First-principles data

PBEsol at r2SCAN's lattice run on carbon (C) (Fd-3m, no. 227), pair made of Si on a lattice site and H in an interstitial position, C1-symmetric defect with net charge +1 finished: average H–C bond length (2 bonds of the defect H, 96-site supercell, single k-point) = 1.160 Å